First-principles data

Calculations on a two-dimensional (2D) nanosheet of BrCu (on the lattice of CuI) with GFN1-xTB (tight binding) (remark: without LO-TO splitting) yield a top zone-centre optical mode of 154 cm-1.
Calculations on HgPbS2 (space group P3m1, No. 156) with PET-OMat-S+D3(BJ) (machine-learned potential) (remark: without LO-TO splitting) yield a top zone-centre optical mode of 258 cm-1.
Calculations on KLuSTe (space group R3m, No. 160) (on the lattice of KLaSTe) with PBE (remark: without LO-TO splitting) yield a top zone-centre optical mode of 185 cm-1.
Calculations on InAlAsBi (space group P3m1) with r2SCAN (remark: without LO-TO splitting) yield a top zone-centre optical mode of 279 cm-1.
Calculations on Al3As4In (space group P-43m, No. 215) (+2.25% uniaxial strain along [001]) with PBE (remark: without LO-TO splitting) yield a top zone-centre optical mode of 352 cm-1.
Calculations on Ag3Co3Sn2 (space group R3m, No. 160) with MACE-MPA-0 (machine-learned potential) (remark: without LO-TO splitting) yield a top zone-centre optical mode of 200 cm-1.
Calculations on Mg3SSe2 (space group P3m1) with PET-MAD-S 1.6+D3(BJ) (machine-learned potential) (remark: without LO-TO splitting) yield a top zone-centre optical mode of 374 cm-1.
With SevenNet-l3i5 (machine-learned potential), we obtain for GeC (space group Pnnm) (remark: without LO-TO splitting) a top zone-centre optical mode of 1009 cm-1.
With SevenNet-l3i5 (machine-learned potential), we obtain for AsNaZn (space group P4/nmm, No. 129) (+2.25% biaxial strain in the (001) plane, other dimensions held) (remark: without LO-TO splitting) a top zone-centre optical mode of 172 cm-1.
With PET-MAD-S 1.6 (machine-learned potential), we obtain for O5PbW (space group Pm, No. 6) (remark: without LO-TO splitting) a top zone-centre optical mode of 844 cm-1.
Calculations on Al2GaInP4 (space group P-42m, No. 111) with PBE (remark: without LO-TO splitting) yield a top zone-centre optical mode of 410 cm-1.
Calculations on AlP (space group Pa-3, No. 205) with PBEsol (remark: without LO-TO splitting) yield a top zone-centre optical mode of 425 cm-1.